DFT results

sphalerite-type cadmium telluride, cadmium-site tantalum, net spin 1 μB at charge +2 and 2 μB at charge +1
functional: DFT-r2SCAN
remark: such values missed their lab check
emission bandwidth at 0 K for electron capture by a center of charge +2: 0.14 eV

C [Fd-3m], Sn on C's site next to interstitial H, net spin 1 μB at charge 0 and 0 μB at charge -1
functional: HISS
remark: the pair isn't bound at some charges; such values missed their lab check
emission bandwidth at 0 K for electron capture by a center of charge 0: 0.34 eV
emission FWHM at 0 K for hole capture in charge state -1: 0.31 eV

wurtzite AlN [P63mc], Ca on Al's site next to a vacancy of N, net spin 1 μB at charge -1 and 0 μB at charge -2
functional: HISS
remark: a lower electronic state was found; such values missed their lab check
emission FWHM at 0 K for hole capture in charge state -2: 0.55 eV

MgO [Fm-3m], Fe on Mg's site, net spin 4 μB at charge 0 and 3 μB at charge -1
functional: DD-r2SCAN
remark: such values missed their lab check
emission FWHM at 0 K for hole capture in charge state -1: 0.75 eV

beta-silicon nitride, complex formed by a silicon-site vacancy and a hydrogen interstitial, net spin 1 μB at charge -2 and 0 μB at charge -3
functional: DFT-r2SCAN
remark: one charge is never the lowest (negative U); such values missed their lab check
emission bandwidth at 0 K for electron capture by a center of charge -2: 0.56 eV
emission FWHM at 0 K for hole capture in charge state -3: 0.45 eV

alpha-quartz SiO2 [P3221], As on Si's site next to C on O's site, net spin 0 μB at charge +1 and 1 μB at charge 0
functional: DD-r2SCAN
remark: it has rearranged away from the named sites; the same atoms are lower as another defect; such values missed their lab check
emission bandwidth at 0 K for electron capture by a center of charge +1: 0.68 eV
emission FWHM at 0 K for hole capture in charge state 0: 0.69 eV

bixbyite indium oxide, indium-site cobalt, on the In site with 6 O neighbours at a mean 2.18 Å, net spin 3 μB at charge +1 and 4 μB at charge 0, in a metastable form at charge +1
functional: DD-r2SCAN
remark: such values missed their lab check
emission bandwidth at 0 K for electron capture by a center of charge +1: 0.54 eV

zinc-blende gallium arsenide, arsenic-site oxygen, net spin 0 μB at charge +1 and 1 μB at charge 0
functional: DD-r2SCAN
remark: one charge is never the lowest (negative U); such values missed their lab check
emission FWHM at 0 K for hole capture in charge state 0: 0.18 eV

monoclinic HfO2 [P21/c], W on Hf's site next to interstitial H, net spin 0 μB at charge +3 and 1 μB at charge +2
functional: DD-r2SCAN
remark: the pair isn't bound at some charges; the host also self-traps holes; such values missed their lab check
emission FWHM at 0 K for hole capture in charge state +2: 0.54 eV

rutile titanium dioxide [P4₂/mnm], titanium-site osmium, net spin 2 μB at charge 0 and 1 μB at charge -1
functional: DFT-r2SCAN
remark: depends on the cell's size; the host also self-traps holes; such values missed their lab check
emission FWHM at 0 K for hole capture in charge state -1: 0.42 eV

wurtzite GaN [P63mc], Ge on Ga's site next to Mn on Ga's site, net spin 4 μB at charge +1 and 5 μB at charge 0
functional: DFT-HSE06
remark: such values missed their lab check
emission bandwidth at 0 K for electron capture by a center of charge +1: 0.51 eV
emission FWHM at 0 K for hole capture in charge state 0: 0.43 eV

HZO [Pc], complex formed by hafnium-site tungsten and a hydrogen interstitial, net spin 2 μB at charge +1 and 1 μB at charge 0, in a metastable form at charge 0
functional: DFT-HSE06
remark: the host also self-traps holes; such values missed their lab check
emission FWHM at 0 K for hole capture in charge state 0: 0.52 eV